Calculated properties

crystal & space group & case & functional & EA [eV] & observed \\
\hline
ordered Ga$_{0.25}$Al$_{0.75}$N & P-43m & (1 1 0) facet, outermost layer GaAlN$_{2}$, subsurface Al$_{2}$N$_{2}$, from the bulk band edges & HSE06 hybrid DFT & 2.2 & - \\
magnesium zinc sulfide (MgZn$_{2}$S$_{3}$) & Cmc2$_{1}$ & (1 1 0) facet, outermost layer MgZnS$_{2}$, subsurface MgZnS$_{2}$, from the bulk band edges & HSE06 hybrid DFT & 3.0 & - \\
ThGeO4 & I41/amd & (110) surface, ending in 2 O over ThGe, from the bulk band edges & r2SCAN meta-GGA & 3.1 & - \\
Tl2Cu(SeO4)2·6H2O & P21/c & (100) surface, ending in 2 O over Tl, from the bulk band edges & HSE06 hybrid DFT & 3.3 & - \\
cesium titanium bromide (CsTiBr$_{3}$) & C2/m & (0 1 0) facet, outermost layer half a plane of Br, subsurface CsTiBr, from the bulk band edges & r²SCAN+U+rVV10 & 2.9 & - \\
CsVF4 & P2/c & (010) surface, ending in Cs over Cs and 4 F, from the bulk band edges & HSE06 hybrid DFT & 1.0 & - \\
ordered AgAlTe$_{1.5}$S$_{0.5}$ & C2 & (1 1 0) facet, outermost layer Ag, subsurface Te, from the bulk band edges & HSE06 hybrid DFT & 3.5 & - \\
ordered In$_{0.25}$Ga$_{0.75}$N & P-43m & (1 1 0) facet, outermost layer InGaN$_{2}$, subsurface N, from the bulk band edges & HSE06 hybrid DFT & 3.7 & - \\
barium copper thorium sulfide (Ba$_{2}$Cu$_{2}$ThS$_{5}$) & C2/m & (1 0 0) facet, outermost layer Ba, subsurface S, from the bulk band edges & r2SCAN meta-GGA & 2.8 & - \\
Mg$_{3}$MnO$_{2}$(BO$_{3}$)$_{2}$ & C2/m & (1 1 -1) facet, outermost layer O, subsurface O and O, from the bulk band edges & HSE06 hybrid DFT & 4.6 & - \\
potassium manganese vanadium oxide (K$_{2}$MnV$_{2}$O$_{7}$) & P-42$_{1}$m & (0 0 1) facet, outermost layer 2 K, subsurface 2 O, from the bulk band edges & HSE06 hybrid DFT & 0.7 & - \\
LaY(AsO4)2 & I-4 & (001) surface, ending in 2 O over YAs, from the bulk band edges & HSE06 hybrid DFT & 2.6 & - \\
ordered MgTe$_{0.75}$Se$_{0.25}$ & P-4m2 & (0 0 1) facet, outermost layer half a plane of Mg, subsurface Te, Mg and Se, from the bulk band edges & r²SCAN+rVV10 & 4.3 & - \\
chalcopyrite ZnSiP2 & I-42d & (110) surface, ending in ZnSiP2 over ZnSiP2, from the bulk band edges & r2SCAN meta-GGA & 4.1 & - \\
Cd$_{3}$O$_{2}$S & Cc & (3 3 -1) facet, outermost layer Cd, subsurface CdO$_{2}$S, from the bulk band edges & r2SCAN meta-GGA & 5.5 & - \\
C$_{20}$H$_{12}$FeN$_{8}$Pd & P-1 & (-1 1 1) facet, outermost layer H, subsurface H (out of CH), half a plane of N, half a plane of C, C, half a plane of N, C (out of CH), CH$_{2}$ and C, from the bulk band edges & HSE06 hybrid DFT & 2.9 & - \\
SrRhTeO$_{6}$ & P-31c & (0001) facet, outermost layer half a plane of Sr, subsurface 3 O, from the bulk band edges & HSE06 hybrid DFT & 2.8 & - \\
strontium yttrium niobate & P2$_{1}$/c & (0 0 1) facet, outermost layer 2 O, subsurface YNb, from the bulk band edges & HSE06 hybrid DFT & 1.7 & - \\
strontium zinc niobate & P-3m1 & (01-11) facet, outermost layer ZnNb$_{2}$O$_{6}$, subsurface Sr$_{3}$O$_{3}$, from the bulk band edges & HSE06 hybrid DFT & 2.6 & - \\
SrLaO$_{2}$(O$_{2}$) & Cm & (1 1 0) facet, outermost layer La, subsurface O, from the bulk band edges & HSE06 hybrid DFT & 1.6 & - \\
NaBa2ReO6 & Fm-3m & (111) surface, ending in half a plane of Na over Ba, from the bulk band edges & r2SCAN meta-GGA & 1.6 & - \\
Ag2InAlSe4 & I-4 & (102) surface, ending in Se over Ag2InAlSe2, from the bulk band edges & HSE06 hybrid DFT & 4.6 & - \\
Al$_{2}$(B$_{3}$O$_{7}$)(OH) & Pnma & (0 0 1) facet, outermost layer O, subsurface 2 Al, from the bulk band edges & r2SCAN meta-GGA & 1.7 & - \\
B$_{2}$SeS$_{2}$ & I4$_{1}$md & (1 0 0) facet, outermost layer B (out of BS), subsurface S (out of BS) and B$_{2}$Se$_{2}$S$_{2}$, from the bulk band edges & HSE06 hybrid DFT & 3.5 & - \\
LaGaOS$_{2}$ & Pbcm & (1 1 1) facet, outermost layer GaS$_{2}$, subsurface O, from the bulk band edges & r2SCAN meta-GGA & 3.6 & - \\
Ba3SrS4 & P4/mmm & (111) surface, ending in half a plane of BaS over BaS and SrS, from the bulk band edges & HSE06 hybrid DFT & 1.8 & - \\
ordered Ga$_{0.75}$Al$_{0.25}$Sb & P-43m & (2 1 0) facet, outermost layer half a plane of Ga, subsurface 2 Sb, from the bulk band edges & HSE06 hybrid DFT & 3.7 & - \\
tin iridium sulfide (SnIr$_{2}$S$_{5}$) & P2/m & (0 0 1) facet, outermost layer S, subsurface Sn, from the bulk band edges & HSE06 hybrid DFT & 4.9 & - \\
Ca$_{4}$SbAsO & I4mm & (1 1 0) facet, outermost layer half a plane of Ca, subsurface Ca$_{2}$SbAsO, from the bulk band edges & HSE06 hybrid DFT & 1.0 & - \\
LaMnTeO6 & C2/c & (001) surface, ending in half a plane of La over O, from the bulk band edges & r²SCAN+U & 1.9 & - \\
wurtzite GaN & P63mc & (11-20) surface, ending in GaN over GaN, from the bulk band edges & HSE06 hybrid DFT & 3.3 & GaN (P63mc): electron affinity = 4.1 eV (n-type) \\
Cd2SnGeP4 & I-4 & (101) surface, ending in half a plane of P over Cd, from the bulk band edges & HSE06 hybrid DFT & 4.2 & - \\